crystal	space group	system	method	result
ordered HgSe0.8Te0.2	R3m, rhombohedral	uniaxially strained by -1.2% along [0001]	SevenNet-0 (machine-learned potential)	E(ε) − E(0) 0.479 meV/atom; longitudinal stress in uniaxial tension (+) or compression (−) -0.399 GPa
CsK2RbAu2P2	Pm, monoclinic	+2% biaxial strain parallel to (001), zero out-of-plane strain	DFT (PBEsol)	E(ε) − E(0) 3.072 meV/atom; ⟨σ∥⟩ (tension positive) 0.781 GPa
Ba2LiAuAs2	P-6m2, hexagonal	(10-10) in-plane biaxial strain of +2%	hybrid DFT (HSE06)	E(ε) − E(0) 6.013 meV/atom; ⟨σ∥⟩ (tension positive) 1.724 GPa
CuZn2GaTe4	I-42m, tetragonal	(100) in-plane biaxial strain of +1.6%	optB88-vdW	E(ε) − E(0) 2.867 meV/atom; ⟨σ∥⟩ (tension positive) 0.989 GPa
BeO2	Pa-3, cubic	(001) in-plane biaxial strain of +2%	PET-OMAD-S (machine-learned potential)	E(ε) − E(0) 5.162 meV/atom; ⟨σ∥⟩ (tension positive) 5.990 GPa
L-Mg2NF	-	(110) in-plane biaxial strain of +2%	DFT (PBEsol)	E(ε) − E(0) 6.132 meV/atom; ⟨σ∥⟩ (tension positive) 4.696 GPa
YScGaN3	P3m1, trigonal	uniaxially strained by +1% along [1-100]	PET-OMat-S (machine-learned potential)	E(ε) − E(0) 0.117 meV/atom; longitudinal stress in uniaxial tension (+) or compression (−) -0.775 GPa
ordered In0.5Al0.5P	P-4m2, tetragonal	(100) in-plane biaxial strain of -1.5%	PET-MAD-S 1.6 (machine-learned potential)	E(ε) − E(0) 4.834 meV/atom; ⟨σ∥⟩ (tension positive) -2.263 GPa
InGaAl4P2As4	Cm, monoclinic	(100) in-plane biaxial strain of +2%	DFT (r2SCAN)	E(ε) − E(0) 9.414 meV/atom; ⟨σ∥⟩ (tension positive) 3.201 GPa
BaSrCa2Sb2O	I4mm, tetragonal	(001) in-plane biaxial strain of -1.2%	DFT (PBEsol)	E(ε) − E(0) 2.798 meV/atom; ⟨σ∥⟩ (tension positive) -1.347 GPa
Ti2Ge5C7	R3m, rhombohedral	(0001) in-plane biaxial strain of +1.2%	DFT (r2SCAN)	E(ε) − E(0) 4.578 meV/atom; ⟨σ∥⟩ (tension positive) 4.853 GPa
L12 TiPd3	Pm-3m	+1.5% biaxial strain in the (111) plane	SevenNet-l3i5 (machine-learned potential)	E(ε) − E(0) 5.311 meV/atom; ⟨σ∥⟩ (tension positive) 3.602 GPa